{"compound": "LaRh2Ga5", "space_group": "Immm", "method": "r2SCAN", "E_f [eV atom⁻¹]": -0.70}
{"compound": "RbAgCuBr6", "space_group": "Cm, monoclinic", "method": "r2SCAN+rVV10", "separation of the two highest valence bands in the VBM spin channel [eV]": 0.21}
{"compound": "Sc7In3", "space_group": "Immm, orthorhombic", "method": "r2SCAN", "occupation n_3d per Sc atom": 1.8, "mean energy of the filled scandium 3d states measured from the Fermi level [eV]": -1.16, "occupation n_5s per In atom": 1.3, "mean energy of the filled indium 5s states measured from the Fermi level [eV]": -5.88, "occupation n_5p per In atom": 2.9, "mean energy of the filled indium 5p states measured from the Fermi level [eV]": -1.89}
{"compound": "CrNbO4 (chromium orthoniobate)", "space_group": "I-4m2, tetragonal", "method": "r2SCAN+U", "ΔE_hull [meV atom⁻¹]": 66, "crystallographic density Dx [g/cm3]": 4.82}
{"compound": "K3PaGe2Se6", "space_group": "C2/m, monoclinic", "method": "r2SCAN+rVV10", "closest Pa–Se contact distance [Å]": 2.78, "closest Ge–Se contact distance [Å]": 2.85, "closest K–Se contact distance [Å]": 3.26}
{"compound": "CsNaHfBr6", "space_group": "P-31c, trigonal", "method": "r2SCAN+rVV10", "ΔE_hull [meV atom⁻¹]": 65, "E_coh per atom [eV atom⁻¹]": 3.68, "crystallographic density Dx [g/cm3]": 3.84, "spin-orbit-corrected formation energy per atom [eV atom⁻¹]": -1.738}
{"compound": "Li2AgPb", "space_group": "F-43m", "method": "r2SCAN", "average interband contribution to Im(ε) in the 800–2500 nm range": 11}
{"compound": "Cu2HgSiTe2Se2", "space_group": "Fmm2", "method": "r2SCAN+rVV10", "C11 [GPa]": 92.7, "C12 [GPa]": 31.6, "C13 [GPa]": 53.3, "C22 [GPa]": 109, "C23 [GPa]": 50.8, "C33 [GPa]": 77.1}
{"compound": "Zr3MnIr2", "space_group": "P4/mmm, tetragonal", "method": "r2SCAN", "modulus of rigidity (G) [GPa]": 42.0, "elastic modulus [GPa]": 115, "Poisson coefficient": 0.37, "crystallographic density Dx [g/cm3]": 10.9, "bulk modulus [GPa]": 145, "Ranganathan–Ostoja-Starzewski anisotropy index": 1.4}
{"compound": "CsKNi(CN)4", "space_group": "C2/c, monoclinic", "method": "r2SCAN shifted to the HSE06 gap", "direct absorption edge (α = 1 μm⁻¹) [eV]": 5.20, "calculated offset of the absorption onset above the band gap [eV]": 0.02, "direct absorption edge (α = 10 μm⁻¹) [eV]": 5.20, "direct optical absorption coefficient α at λ = 589 nm [per μm]": 0.00, "theoretical maximum power conversion efficiency of a 0.5 μm thick solar cell from direct absorption [%]": 0.0}
{"compound": "CaAg2AlF8", "space_group": "P2/m, monoclinic", "method": "r2SCAN", "E_f [eV atom⁻¹]": -2.83}
{"compound": "Ba4P2O", "space_group": "I4mm", "method": "r2SCAN+rVV10", "occupation n_5p per Ba atom": 5.9, "normalized first moment of the occupied Ba 5p projected density of states about the VBM [eV]": -13.08, "occupation n_3p per P atom": 4.8, "normalized first moment of the occupied P 3p projected density of states about the VBM [eV]": -0.85, "occupation n_2p per O atom": 5.3, "normalized first moment of the occupied O 2p projected density of states about the VBM [eV]": -2.87}